Relaxed structures from a DFT study of an N vacancy near the interface of Si2N2O on Si(001)

They can include metastable forms and reference structures, such as a clean host or a free molecule. Learned potentials proposed many of the starting structures, and made any amorphous part.

A periodic cell (H8N49O25Si161, charge +1), relaxed in r2SCAN:
243
Lattice="11.5491 0 0 0 11.5491 0 -0.0578 0.2343 28.0609" pbc="T T T"
O 7.342 7.459 0.11
N 11.317 0.227 0.172
N 3.495 3.345 0.361
Si 9.484 3.902 0.723
Si 6.52 11.484 0.667
Si 1.374 0.344 0.892
Si 5.096 3.707 0.921
Si 5.872 7.64 0.854
Si 1.377 7.791 0.895
Si 9.692 0.097 0.992
Si 10.484 7.808 0.982
Si 2.072 4.032 1.151
Si 1.899 9.821 2.043
Si 5.806 1.814 2.103
Si 9.623 5.872 2.073
Si 5.955 9.646 2.098
Si 5.575 5.719 2.181
Si 9.521 2.061 2.26
Si 9.757 9.669 2.251
Si 1.67 2.094 2.419
Si 1.927 5.999 2.358
Si 7.642 5.821 3.437
Si 3.898 9.762 3.382
Si 3.807 1.921 3.489
Si 7.617 1.989 3.592
Si 11.476 5.784 3.591
Si 7.784 9.618 3.565
Si 0.093 9.752 3.616
Si 11.358 2.046 3.747
Si 3.825 5.934 3.692
Si 3.834 0.048 4.888
Si 3.837 3.888 4.875
Si 7.671 3.944 4.892
Si 7.685 7.705 4.912
Si -0.011 7.769 4.918
Si 3.872 7.899 4.92
Si 7.699 11.58 4.91
Si 11.515 0.078 5.015
Si 11.482 3.958 5.048
Si 1.931 0.073 6.296
Si 5.763 0.062 6.259
Si 1.932 3.9 6.276
Si 5.75 3.944 6.255
Si 9.545 3.942 6.334
Si 1.929 7.788 6.275
Si 5.776 7.805 6.304
Si 9.608 7.753 6.296
Si 9.581 11.597 6.334
Si 5.772 2.012 7.61
Si 1.95 5.832 7.62
Si 5.751 5.848 7.649
Si 1.932 1.998 7.652
Si 9.591 1.999 7.663
Si 9.599 5.845 7.693
Si 1.909 9.7 7.658
Si 5.772 9.726 7.668
Si 9.585 9.678 7.686
Si -0.009 2.001 8.994
Si 3.859 2.024 8.993
Si 7.67 2.008 9.013
Si 0.021 5.803 8.99
Si 3.837 5.822 9.023
Si 7.67 5.839 9.042
Si -0.01 9.693 9.021
Si 3.84 9.716 9.023
Si 7.669 9.725 9.058
Si 0.022 7.729 10.328
Si 3.841 7.76 10.342
Si -0.001 0.095 10.363
Si 3.852 0.127 10.366
Si 7.682 0.121 10.411
Si 0.014 3.895 10.398
Si 3.836 3.902 10.419
Si 7.688 3.898 10.417
Si 7.672 7.777 10.375
Si 9.636 0.11 11.734
Si 1.929 0.164 11.723
Si 5.739 7.719 11.717
Si 9.642 7.749 11.66
Si 1.931 7.76 11.703
Si 5.744 0.13 11.77
Si 1.914 3.894 11.817
Si 5.757 3.879 11.789
Si 9.639 3.885 11.769
Si 9.592 5.857 13.049
Si 1.925 9.747 12.962
Si 5.741 9.681 12.986
Si 9.682 9.682 12.985
Si 5.761 5.805 13.12
Si 1.933 5.865 13.116
Si 9.696 1.973 13.194
Si 1.913 1.99 13.265
Si 5.757 2.006 13.252
Si 7.705 9.54 14.219
Si 3.802 9.672 14.327
Si 0.061 9.87 14.346
Si 11.5 5.995 14.384
Si 7.766 1.93 14.531
Si 3.859 5.778 14.511
Si 7.699 5.766 14.458
Si 0.01 2.035 14.72
Si 3.821 1.996 14.7
Si 7.767 11.367 15.612
Si 7.626 7.73 15.727
Si 3.797 7.782 15.71
Si -0.01 7.995 15.664
Si -0.011 4.193 15.844
Si 7.83 3.883 15.891
Si 3.963 11.438 15.862
Si 3.797 3.988 16.105
Si 0.045 11.535 16.061
Si 9.573 8.213 16.914
Si 5.944 10.642 16.898
Si 5.674 8.138 17.047
Si 1.864 7.834 17.06
Si 5.902 3.644 17.198
Si 9.461 11.117 17.22
Si 9.723 4.406 17.322
Si 1.764 4.659 17.328
Si 2.102 11.068 17.342
N 1.678 6.303 18.03
N 1.959 9.388 17.965
O 9.327 0.999 18.056
N 9.116 9.579 18.061
N 6.099 2.15 18.21
H 10.05 3.338 18.292
O 5.317 7.229 18.407
Si 9.75 6.561 18.461
O 1.361 3.603 18.554
N 6.292 4.652 18.614
Si 6.174 0.467 18.722
N 8.238 7.144 19.078
Si 3.261 0.265 19.442
Si 5.478 5.937 19.397
Si 8.841 1.461 19.523
Si 1.488 2.328 19.529
Si 6.598 3.212 19.482
Si 8.287 8.837 19.475
Si 1.611 9.421 19.646
N 4.851 11.224 19.601
N 3.178 1.989 19.727
Si 1.096 6.551 19.685
N 10.991 7.001 19.654
N 7.499 0.458 19.884
N 4.062 5.091 19.925
H 7.88 6.66 19.897
O 6.798 9.374 19.909
N 8.185 3.004 20.002
O 0.027 9.599 19.959
N 2.083 7.907 20.327
O 10.096 1.211 20.513
Si 4.003 3.336 20.518
N 2.372 10.728 20.465
O 5.571 2.974 20.738
Si 10.811 8.37 20.714
Si 5.501 10 20.736
N 1.327 5.338 20.812
O 6.217 6.436 20.817
N 9.2 8.773 20.945
N 0.694 2.574 21.052
Si 3.009 5.438 21.217
N 4.708 8.579 21.403
Si 7.474 0.311 21.603
Si 10.741 2.124 21.696
Si 8.321 3.256 21.724
N 3.018 3.809 21.797
Si 1.301 3.964 21.848
Si 3.06 8.114 21.778
O 9.919 3.538 21.883
N 6.008 11.108 21.982
H 7.492 4.381 22.138
Si 5.886 7.433 22.092
O 11.5 8.194 22.174
Si 2.367 10.832 22.169
N 8.699 10.964 22.351
N 7.986 1.743 22.516
N 3.072 6.56 22.487
Si 8.664 9.279 22.49
O 3.586 0.209 22.59
N 7.144 8.46 22.733
O 1.036 11.467 22.789
N 2.548 9.302 22.883
Si 5.083 0.321 23.18
N 10.699 1.433 23.281
Si 9.09 0.697 23.445
N 5.148 2.028 23.362
H 6.039 2.499 23.445
N 0.808 4.306 23.486
N 5.375 6.381 23.462
H 6.756 8.784 23.621
Si 11.087 8.078 23.742
Si 0.787 1.078 23.901
O 7.938 6.045 23.857
N 9.714 9.118 23.922
N 2.178 2.117 23.961
Si 3.771 5.967 23.986
N 10.521 6.506 23.955
Si 3.866 2.598 24.29
N 3.487 4.303 24.397
Si 11.313 5.132 24.485
Si 6.519 5.955 24.609
Si 2.203 9.38 24.563
Si 1.891 3.665 24.676
Si 9.193 5.934 24.827
N 0.898 8.232 24.802
N 5.329 11.358 24.783
H 1.822 10.724 24.882
N 8.477 11.541 24.927
N 9.873 4.353 25.035
H 5.177 10.405 25.087
O 6.541 4.453 25.22
Si 9.183 10.018 25.295
N 3.197 6.766 25.407
O 0.564 0.69 25.462
O 3.481 9.279 25.634
O 6.419 7.096 25.774
N 0.625 5.593 25.939
Si 1.505 7.017 25.879
N 4.114 2.085 25.964
Si 5.392 0.964 26.055
N 6.843 1.941 26.137
O 8.058 9.173 26.121
O 8.894 6.666 26.248
N 9.777 1.722 26.317
N 1.625 3.276 26.339
O 10.397 10.479 26.285
Si 8.236 0.971 26.382
Si 10.964 0.465 26.548
Si 9.753 3.418 26.454
Si 6.863 3.61 26.597
Si 7.68 7.686 26.612
Si 3.561 7.966 26.611
Si 2.933 2.452 27.146
Si 0.779 4.442 27.28
N 8.357 3.862 27.369
N 2.001 7.738 27.371
O 5.438 11.639 27.44
O 5.772 4.234 27.574
H 10.016 8.181 27.632
N 10.78 3.956 27.708
O 4.721 8.065 27.698
O 2.39 1.033 27.783
N 8.127 0.286 28.016

A periodic cell (H8N49O25Si161, charge +1), relaxed in r2SCAN:
243
Lattice="11.5491 0 0 0 11.5491 0 -0.0578 0.2343 28.0609" pbc="T T T"
O 7.365 7.457 0.113
N 11.311 0.236 0.173
N 3.487 3.364 0.352
Si 6.514 11.465 0.647
Si 9.48 3.894 0.699
Si 1.373 0.349 0.892
Si 5.096 3.705 0.911
Si 5.897 7.623 0.87
Si 1.365 7.782 0.898
Si 9.685 0.093 0.992
Si 10.475 7.806 0.982
Si 2.056 4.039 1.138
Si 1.892 9.82 2.032
Si 5.792 1.803 2.081
Si 9.617 5.862 2.061
Si 5.954 9.641 2.093
Si 9.509 2.061 2.247
Si 5.582 5.706 2.184
Si 9.75 9.668 2.25
Si 1.657 2.1 2.41
Si 1.913 5.996 2.36
Si 7.643 5.813 3.439
Si 3.89 9.76 3.374
Si 3.795 1.922 3.478
Si 7.602 1.987 3.577
Si 11.463 5.782 3.59
Si 7.778 9.62 3.566
Si 0.086 9.755 3.612
Si 11.345 2.051 3.74
Si 3.819 5.931 3.684
Si 3.82 0.05 4.879
Si 3.823 3.886 4.866
Si 7.659 3.937 4.888
Si 7.675 7.705 4.907
Si 11.525 7.772 4.913
Si 3.859 7.899 4.91
Si 7.689 11.585 4.905
Si 11.503 0.083 5.009
Si 11.465 3.957 5.047
Si 5.734 3.945 6.246
Si 1.918 0.078 6.292
Si 5.749 0.067 6.252
Si 9.569 0.054 6.331
Si 1.918 3.902 6.27
Si 9.529 3.944 6.335
Si 1.917 7.79 6.269
Si 5.761 7.807 6.296
Si 9.595 7.757 6.295
Si 1.915 2.004 7.649
Si 5.754 2.017 7.605
Si 1.931 5.835 7.614
Si 5.727 5.85 7.637
Si 9.573 2.003 7.665
Si 9.575 5.851 7.693
Si 1.892 9.705 7.653
Si 5.756 9.73 7.662
Si 9.569 9.684 7.684
Si 3.842 2.032 8.991
Si 7.648 2.016 9.012
Si 11.523 2.009 8.995
Si 0.002 5.812 8.987
Si 3.816 5.828 9.017
Si 7.638 5.848 9.035
Si 3.824 9.722 9.02
Si 11.524 9.699 9.019
Si 7.651 9.73 9.056
Si -0.002 7.736 10.331
Si 3.82 7.766 10.339
Si -0.022 0.102 10.362
Si 3.834 0.136 10.365
Si 7.653 0.129 10.408
Si -0.01 3.906 10.4
Si 3.815 3.912 10.416
Si 7.656 3.912 10.413
Si 7.632 7.781 10.372
Si 9.605 7.737 11.647
Si 9.61 0.115 11.724
Si 1.911 0.176 11.72
Si 1.914 7.773 11.705
Si 5.707 7.75 11.731
Si 5.721 0.142 11.778
Si 1.893 3.908 11.815
Si 5.731 3.895 11.793
Si 9.606 3.899 11.764
Si 5.677 9.708 13.019
Si 9.607 9.67 12.952
Si 1.901 9.763 12.964
Si 5.748 5.828 13.12
Si 1.921 5.879 13.118
Si 9.574 5.861 13.065
Si 9.653 1.985 13.179
Si 1.89 2.006 13.262
Si 5.725 2.025 13.259
Si 7.656 9.559 14.226
Si -0.01 9.838 14.276
Si 11.495 5.982 14.396
Si 3.744 9.745 14.388
Si 7.736 1.938 14.538
Si 3.853 5.82 14.51
Si 7.678 5.777 14.476
Si 3.792 2.025 14.709
Si 11.518 2.054 14.688
Si -0.024 8 15.648
Si 7.65 11.376 15.632
Si 3.783 7.824 15.723
Si 7.604 7.751 15.737
Si 7.837 3.886 15.909
Si 0.021 4.184 15.868
Si 11.42 11.516 15.932
Si 3.816 11.523 15.972
Si 3.822 4.026 16.091
Si 9.57 8.207 16.904
Si 5.835 10.679 16.935
Si 1.85 7.883 17.051
Si 5.658 8.172 17.066
Si 5.913 3.647 17.218
Si 9.374 11.116 17.188
Si 1.801 11.169 17.246
Si 9.756 4.399 17.335
Si 1.825 4.65 17.345
N 1.888 9.498 17.939
O 9.312 0.998 18.037
N 1.708 6.328 18.02
N 9.13 9.572 18.061
N 6.106 2.158 18.259
H 10.083 3.335 18.312
O 5.343 7.262 18.438
Si 9.8 6.561 18.456
O 1.574 3.552 18.556
N 6.309 4.665 18.628
Si 6.174 0.469 18.762
N 8.291 7.119 19.098
Si 1.579 2.117 19.359
Si 5.514 5.961 19.41
Si 8.863 1.461 19.511
Si 6.629 3.235 19.506
Si 8.355 8.811 19.479
N 11.048 7.051 19.635
Si 1.635 9.49 19.622
Si 1.145 6.582 19.667
N 4.944 11.181 19.747
N 3.289 1.975 19.844
N 7.523 0.462 19.903
H 7.957 6.638 19.927
O 6.877 9.348 19.934
N 8.219 3.006 20.007
N 4.09 5.14 19.953
O 0.065 9.656 20.01
Si 3.601 0.39 20.338
N 2.137 7.972 20.319
O 10.115 1.183 20.496
Si 4.041 3.408 20.537
N 2.351 10.781 20.501
Si 10.871 8.391 20.721
O 5.613 3.042 20.783
N 1.346 5.359 20.794
O 6.272 6.433 20.834
Si 5.635 9.945 20.81
N 0.774 2.506 20.963
N 9.255 8.755 20.958
Si 3.011 5.468 21.237
N 4.772 8.569 21.442
Si 7.548 0.318 21.616
Si 10.826 2.095 21.639
Si 8.403 3.255 21.72
O 10.007 3.513 21.84
N 3.045 3.847 21.814
Si 1.325 3.922 21.759
Si 3.114 8.137 21.783
Si 5.939 7.41 22.116
N 6.102 11.089 22.063
O 3.657 0.29 22.187
H 7.605 4.393 22.157
O 0.024 8.22 22.184
Si 2.323 10.789 22.198
N 8.777 10.965 22.343
N 8.037 1.751 22.527
N 3.078 6.595 22.504
Si 8.719 9.278 22.49
N 7.186 8.473 22.73
N 2.669 9.338 22.947
O 1.089 11.44 22.915
Si 5.118 0.36 23.142
N 10.753 1.432 23.258
H 6.03 2.546 23.332
Si 9.144 0.7 23.446
N 5.149 2.049 23.353
N 0.819 4.262 23.428
N 5.398 6.376 23.472
H 6.782 8.834 23.597
Si 11.123 8.071 23.739
Si 0.808 1.117 23.942
O 7.952 6.051 23.864
N 10.544 6.498 23.918
N 9.752 9.108 23.926
N 2.23 2.105 23.961
Si 3.789 5.983 23.99
Si 3.893 2.632 24.317
N 3.499 4.322 24.4
Si 11.326 5.103 24.419
Si 1.901 3.677 24.65
Si 6.537 5.937 24.621
Si 2.231 9.379 24.626
N 5.123 11.377 24.741
Si 9.222 5.939 24.814
N 0.931 8.224 24.802
N 8.477 11.523 24.907
N 9.882 4.346 24.998
H 4.98 10.419 25.036
H 1.835 10.712 24.966
O 6.54 4.423 25.195
Si 9.201 10.008 25.291
N 3.221 6.768 25.413
O 0.583 0.718 25.492
O 3.501 9.269 25.696
O 6.442 7.062 25.798
N 0.652 5.563 25.876
Si 1.524 6.993 25.87
Si 5.363 0.957 26.048
N 4.132 2.121 25.983
N 6.831 1.909 26.109
O 8.074 9.159 26.109
O 8.932 6.666 26.239
N 9.771 1.716 26.285
N 1.629 3.268 26.314
O 10.414 10.486 26.272
Si 8.234 0.954 26.367
Si 9.75 3.414 26.421
Si 10.964 0.473 26.555
Si 6.854 3.583 26.578
Si 7.707 7.673 26.618
Si 3.568 7.935 26.648
Si 2.929 2.466 27.149
Si 0.777 4.434 27.25
N 8.353 3.847 27.336
N 1.998 7.697 27.377
O 5.448 11.59 27.397
O 5.772 4.215 27.557
H 10.015 8.195 27.631
N 10.773 3.96 27.673
O 4.732 8.024 27.724
O 2.395 1.041 27.781
N 8.125 0.279 28

A periodic cell (H8N49O25Si161, charge +1), relaxed in r2SCAN:
243
Lattice="11.5491 0 0 0 11.5491 0 -0.0578 0.2343 28.0609" pbc="T T T"
O 7.325 7.462 0.085
N 11.316 0.224 0.187
N 3.513 3.301 0.422
Si 9.442 3.919 0.739
Si 6.513 11.487 0.658
Si 5.865 7.648 0.846
Si 1.368 0.292 0.933
Si 5.125 3.703 0.934
Si 1.371 7.762 0.901
Si 9.68 0.096 0.998
Si 10.482 7.801 0.98
Si 2.106 3.985 1.246
Si 5.827 1.805 2.103
Si 9.616 5.876 2.084
Si 5.957 9.648 2.089
Si 1.9 9.781 2.061
Si 5.584 5.723 2.173
Si 9.755 9.663 2.247
Si 9.521 2.06 2.257
Si 1.94 5.987 2.377
Si 1.678 2.034 2.462
Si 7.641 5.819 3.443
Si 3.909 9.747 3.385
Si 3.834 1.902 3.499
Si 7.628 1.976 3.599
Si 11.481 5.766 3.591
Si 7.785 9.606 3.561
Si 0.089 9.729 3.619
Si 3.844 5.926 3.699
Si 11.352 2.03 3.758
Si 3.856 3.874 4.872
Si 7.683 3.934 4.888
Si 0 7.749 4.915
Si 7.694 7.697 4.912
Si 3.892 7.889 4.922
Si 3.855 11.579 4.893
Si 7.716 11.564 4.909
Si 11.526 0.058 5.013
Si 11.497 3.942 5.047
Si 1.948 0.058 6.29
Si 1.951 3.884 6.268
Si 5.767 3.931 6.253
Si 9.561 3.926 6.325
Si 9.625 7.731 6.288
Si 1.946 7.77 6.267
Si 5.793 7.79 6.307
Si 5.784 11.592 6.261
Si 9.598 11.575 6.331
Si 1.954 1.982 7.643
Si 5.795 1.997 7.604
Si 9.615 1.982 7.649
Si 1.974 5.815 7.61
Si 5.773 5.831 7.647
Si 1.931 9.683 7.646
Si 9.623 5.824 7.68
Si 5.798 9.707 7.67
Si 9.613 9.653 7.671
Si 0.014 1.982 8.982
Si 3.882 2.006 8.984
Si 7.699 1.991 8.998
Si 0.046 5.783 8.976
Si 3.857 5.806 9.016
Si 7.702 5.82 9.026
Si 0.016 9.67 9.005
Si 3.861 9.696 9.015
Si 7.708 9.696 9.041
Si 0.052 7.707 10.312
Si 3.868 7.742 10.337
Si 0.026 11.62 10.343
Si 3.88 0.107 10.354
Si 7.723 0.095 10.377
Si 0.041 3.876 10.386
Si 3.862 3.885 10.408
Si 7.725 3.882 10.399
Si 7.717 7.75 10.356
Si 1.952 0.137 11.705
Si 1.954 7.74 11.695
Si 5.79 7.703 11.683
Si 9.685 7.733 11.651
Si 5.798 11.634 11.727
Si 9.666 11.64 11.712
Si 1.939 3.871 11.805
Si 5.797 3.858 11.761
Si 9.672 3.87 11.762
Si 9.643 5.844 13.046
Si 5.783 9.646 12.962
Si 1.951 9.726 12.954
Si 9.703 9.67 12.969
Si 1.96 5.843 13.105
Si 5.817 5.793 13.079
Si 1.944 1.962 13.244
Si 5.829 1.964 13.182
Si 9.736 1.951 13.175
Si 7.74 9.536 14.217
Si 3.853 9.627 14.285
Si 0.076 9.886 14.324
Si 7.743 5.77 14.441
Si -0.007 5.982 14.408
Si 7.81 1.905 14.508
Si 3.913 5.762 14.454
Si 3.908 1.883 14.591
Si 0.039 2 14.716
Si -0.017 8.02 15.638
Si 7.776 11.357 15.62
Si 7.644 7.724 15.727
Si 3.818 7.75 15.689
Si 7.92 3.878 15.849
Si -0.033 4.15 15.849
Si 3.974 11.373 15.822
Si 4.066 3.868 15.891
Si 0.075 11.522 16.076
Si 9.582 8.227 16.925
Si 5.956 10.638 16.906
Si 1.859 7.867 17.002
Si 5.68 8.129 17.043
Si 6.036 3.634 17.137
O 2.99 4.058 17.126
Si 9.472 11.136 17.219
Si 9.725 4.419 17.324
Si 2.16 11.088 17.31
Si 1.518 4.625 17.505
N 1.983 9.4 17.945
N 1.577 6.352 17.951
O 9.356 1.002 18.084
N 9.103 9.6 18.059
N 6.162 2.155 18.157
H 10.061 3.352 18.297
O 5.312 7.221 18.405
Si 9.749 6.578 18.476
N 6.283 4.648 18.594
Si 6.141 0.491 18.713
N 8.234 7.18 19.076
Si 3.112 0.471 19.407
Si 6.614 3.204 19.446
Si 5.498 5.941 19.407
Si 8.854 1.487 19.536
Si 8.247 8.881 19.463
Si 1.114 6.567 19.605
Si 1.59 9.46 19.611
N 4.748 11.385 19.611
N 2.986 2.274 19.676
Si 1.436 3.411 19.743
N 10.983 6.951 19.712
N 7.49 0.494 19.887
H 7.874 6.7 19.895
O 6.744 9.439 19.902
O -0.004 9.576 19.916
N 8.196 3.039 19.994
N 4.156 5.098 20.063
N 2.045 7.919 20.312
N 1.489 5.107 20.415
N 2.286 10.813 20.438
O 10.125 1.331 20.534
Si 4.067 3.348 20.509
O 5.602 2.876 20.699
Si 10.786 8.362 20.701
Si 5.418 10.094 20.7
O 6.264 6.509 20.798
N 9.176 8.802 20.936
N 0.765 2.652 21.233
Si 2.951 5.352 21.256
N 4.664 8.621 21.383
Si 7.434 0.349 21.598
Si 10.748 2.251 21.725
Si 8.28 3.291 21.715
Si 3.019 8.113 21.751
O 9.863 3.618 21.935
N 3.189 3.789 21.919
Si 5.88 7.504 22.046
N 5.959 11.162 21.977
H 7.415 4.399 22.107
Si 2.297 10.848 22.142
O 11.472 8.197 22.171
N 8.669 11.005 22.349
N 7.94 1.783 22.52
Si 1.723 3.222 22.524
N 2.96 6.544 22.472
Si 8.644 9.319 22.474
O 3.52 0.213 22.596
N 7.118 8.519 22.728
O 0.967 11.446 22.827
N 2.499 9.307 22.862
Si 5.022 0.365 23.171
N 10.662 1.495 23.305
Si 9.049 0.743 23.434
N 5.05 2.069 23.425
H 5.917 2.587 23.385
N 5.355 6.427 23.415
N 0.947 4.342 23.592
H 6.696 8.898 23.577
Si 11.063 8.094 23.732
N 2.102 2.151 23.837
O 7.94 6.074 23.833
Si 0.698 1.055 23.93
Si 3.766 6.037 23.948
N 9.696 9.136 23.911
N 10.532 6.511 23.987
Si 3.775 2.652 24.367
Si 11.285 5.087 24.403
N 3.511 4.387 24.547
Si 2.172 9.396 24.546
Si 6.507 6 24.567
Si 9.18 5.947 24.824
N 0.867 8.234 24.807
N 5.308 11.376 24.761
H 1.752 10.722 24.876
N 8.467 11.574 24.927
N 9.867 4.364 25.033
Si 1.894 4.143 25.06
H 5.184 10.417 25.057
O 6.537 4.504 25.205
Si 9.177 10.049 25.283
N 3.202 6.85 25.362
O 0.588 0.74 25.507
O 6.412 7.147 25.728
O 3.43 9.341 25.653
N 0.828 5.454 25.861
Si 1.522 7.036 25.853
Si 5.38 0.973 26.031
N 4.043 2.047 25.978
N 6.822 1.969 26.126
O 8.07 9.2 26.127
O 8.878 6.679 26.239
N 9.774 1.743 26.341
O 10.409 10.508 26.255
Si 8.222 0.995 26.384
N 1.644 3.213 26.461
Si 9.736 3.436 26.459
Si 10.961 0.484 26.571
Si 6.843 3.64 26.576
Si 7.668 7.713 26.592
Si 3.546 8.017 26.609
Si 2.946 2.386 27.239
N 8.336 3.889 27.359
Si 0.783 4.382 27.41
N 1.988 7.713 27.364
O 5.439 11.654 27.42
O 5.733 4.236 27.549
H 10.032 8.168 27.623
N 10.746 4.016 27.71
O 4.709 8.091 27.69
O 2.414 0.96 27.841
N 8.12 0.297 28.008

A periodic cell (H8N49O25Si161, charge +1), relaxed in HSE06:
243
Lattice="11.5491 0 0 0 11.5491 0 -0.0578 0.2343 28.0609" pbc="T T T"
O 7.324 7.485 0.078
N 11.323 0.206 0.183
N 3.528 3.296 0.441
Si 6.531 11.492 0.664
Si 9.462 3.903 0.751
Si 5.865 7.654 0.84
Si 1.369 0.287 0.938
Si 1.371 7.759 0.898
Si 9.69 0.091 0.992
Si 5.137 3.696 0.957
Si 10.482 7.798 0.996
Si 2.121 3.978 1.259
Si 5.836 1.801 2.124
Si 9.62 5.87 2.092
Si 5.956 9.653 2.091
Si 1.893 9.777 2.067
Si 5.588 5.731 2.176
Si 9.527 2.05 2.264
Si 9.756 9.666 2.255
Si 1.937 5.99 2.379
Si 1.677 2.029 2.468
Si 7.642 5.826 3.447
Si 3.905 9.755 3.385
Si 3.832 1.904 3.502
Si 7.636 1.981 3.611
Si 11.479 5.774 3.598
Si 7.783 9.613 3.565
Si 0.086 9.736 3.627
Si 3.843 5.937 3.698
Si 11.351 2.037 3.767
Si 3.848 3.883 4.867
Si 7.679 3.945 4.893
Si 7.689 7.706 4.916
Si -0.01 7.758 4.923
Si 3.882 7.901 4.923
Si 3.845 11.586 4.896
Si 7.711 11.57 4.914
Si 11.517 0.065 5.021
Si 11.49 3.952 5.053
Si 5.757 3.944 6.25
Si 1.938 0.072 6.293
Si 5.773 0.058 6.258
Si 1.945 3.898 6.269
Si 9.553 3.943 6.331
Si 9.613 7.749 6.298
Si 1.936 7.786 6.27
Si 5.783 7.805 6.306
Si 9.588 11.588 6.339
Si 1.94 1.999 7.644
Si 5.779 2.013 7.599
Si 1.96 5.83 7.61
Si 5.757 5.846 7.643
Si 1.913 9.7 7.649
Si 9.6 1.999 7.653
Si 9.606 5.842 7.687
Si 5.779 9.727 7.662
Si 9.592 9.672 7.684
Si -0.001 2.004 8.983
Si 3.867 2.028 8.981
Si 7.678 2.013 8.997
Si 0.032 5.805 8.977
Si 3.843 5.825 9.014
Si 7.679 5.839 9.027
Si -0.001 9.695 9.012
Si 3.845 9.721 9.008
Si 7.673 9.726 9.045
Si 3.861 0.131 10.349
Si 0.031 7.73 10.312
Si 3.849 7.769 10.324
Si 7.675 7.777 10.348
Si 0.005 0.099 10.351
Si 7.687 0.127 10.385
Si 0.02 3.899 10.386
Si 3.841 3.906 10.406
Si 7.692 3.902 10.4
Si 9.645 7.77 11.627
Si 5.759 0.135 11.743
Si 9.635 0.117 11.709
Si 1.94 0.169 11.703
Si 5.752 7.729 11.687
Si 1.941 7.772 11.684
Si 1.919 3.899 11.802
Si 5.765 3.882 11.77
Si 9.641 3.892 11.751
Si 5.77 9.684 12.95
Si 1.944 9.757 12.946
Si 9.577 5.882 13.004
Si 9.689 9.694 12.964
Si 5.755 5.817 13.087
Si 1.938 5.879 13.091
Si 1.918 1.993 13.244
Si 5.759 2.009 13.225
Si 9.688 1.975 13.17
Si 7.724 9.566 14.207
Si 11.486 6.038 14.32
Si 3.851 9.686 14.274
Si 0.07 9.913 14.315
Si 7.688 5.798 14.421
Si 7.76 1.937 14.511
Si 3.862 5.782 14.49
Si 0.003 2.026 14.681
Si 3.834 1.981 14.67
Si -0.015 8.035 15.615
Si 7.767 11.38 15.616
Si 11.479 4.208 15.727
Si 3.831 7.805 15.662
Si 7.631 7.752 15.71
Si 7.795 3.913 15.84
Si 3.963 11.419 15.827
Si 3.781 3.974 16.069
Si 0.074 11.549 16.065
Si 9.582 8.239 16.897
Si 5.951 10.659 16.901
Si 1.886 7.877 16.963
Si 5.683 8.144 17.044
Si 5.89 3.665 17.187
Si 9.692 4.432 17.238
Si 1.692 4.637 17.188
Si 9.479 11.136 17.201
Si 2.163 11.088 17.315
N 1.687 6.314 17.861
N 1.991 9.396 17.93
N 9.122 9.599 18.042
O 9.375 0.987 18.085
N 6.125 2.172 18.182
H 9.991 3.345 18.187
O 1.167 3.519 18.337
Si 9.766 6.566 18.416
O 5.331 7.21 18.398
N 6.313 4.653 18.614
Si 6.151 0.497 18.719
N 8.269 7.171 19.057
Si 3.158 0.426 19.423
Si 6.665 3.206 19.447
Si 5.531 5.945 19.418
Si 8.288 8.869 19.447
Si 8.886 1.475 19.534
Si 1.171 6.499 19.512
N 11.042 6.916 19.624
Si 1.625 9.418 19.599
N 4.785 11.352 19.62
N 3.081 2.227 19.755
N 7.504 0.506 19.883
Si 1.605 3.328 19.882
H 7.917 6.69 19.876
O 6.793 9.437 19.907
O 0.042 9.533 19.936
N 8.25 3.033 19.982
N 4.203 5.071 20.078
N 2.091 7.862 20.268
N 1.538 5.061 20.366
N 2.326 10.769 20.436
O 10.162 1.311 20.525
Si 4.154 3.332 20.561
O 5.692 2.895 20.744
Si 10.831 8.293 20.669
Si 5.462 10.077 20.706
O 6.296 6.508 20.802
N 9.226 8.766 20.914
Si 2.97 5.341 21.237
N 0.81 2.612 21.27
N 4.696 8.609 21.385
Si 7.461 0.341 21.591
Si 10.78 2.213 21.728
Si 8.328 3.27 21.706
Si 3.046 8.084 21.72
O 9.911 3.585 21.934
N 3.192 3.778 21.913
N 5.99 11.153 21.985
H 7.487 4.391 22.107
Si 5.908 7.495 22.051
O 11.484 8.086 22.148
Si 2.324 10.809 22.137
N 8.697 10.985 22.328
Si 8.686 9.298 22.444
N 7.981 1.764 22.511
N 2.991 6.522 22.455
Si 1.748 3.2 22.571
O 3.549 11.704 22.616
N 7.156 8.503 22.716
N 2.501 9.261 22.837
O 1 11.422 22.815
Si 5.045 0.341 23.183
N 10.695 1.457 23.301
Si 9.081 0.716 23.42
N 5.056 2.048 23.43
H 5.924 2.561 23.398
N 5.375 6.419 23.422
N 0.967 4.319 23.625
H 6.745 8.895 23.561
Si 11.08 8.051 23.712
N 2.132 2.112 23.848
Si 0.729 1.017 23.928
Si 3.784 6.022 23.939
O 7.955 6.05 23.852
N 9.735 9.122 23.881
N 10.541 6.481 24.018
Si 3.785 2.626 24.386
Si 11.297 5.061 24.43
N 3.529 4.368 24.537
Si 2.182 9.351 24.521
Si 6.521 5.991 24.582
Si 9.188 5.918 24.849
N 0.88 8.197 24.788
H 1.753 10.677 24.849
N 5.329 11.365 24.778
N 8.496 11.556 24.914
Si 1.923 4.159 25.088
N 9.882 4.34 25.055
H 5.167 10.416 25.082
O 6.55 4.504 25.236
Si 9.208 10.028 25.258
N 3.206 6.822 25.361
O 0.608 0.705 25.503
O 3.441 9.308 25.624
O 6.425 7.146 25.729
N 0.841 5.437 25.881
Si 1.529 7.021 25.853
Si 5.403 0.97 26.038
N 4.066 2.043 25.997
N 6.849 1.957 26.119
O 8.106 9.173 26.097
O 10.426 10.485 26.244
N 9.794 1.719 26.335
O 8.877 6.65 26.259
Si 8.243 0.974 26.375
N 1.675 3.209 26.47
Si 9.754 3.408 26.476
Si 10.977 0.458 26.565
Si 6.866 3.623 26.591
Si 7.682 7.705 26.59
Si 3.549 8.001 26.601
Si 2.967 2.381 27.258
N 8.359 3.861 27.375
Si 0.8 4.36 27.423
N 1.991 7.71 27.357
O 5.457 11.663 27.432
O 5.763 4.2 27.577
H 10.022 8.162 27.643
N 10.765 3.986 27.723
O 4.705 8.079 27.686
O 2.422 0.961 27.857
N 8.133 0.29 28.005
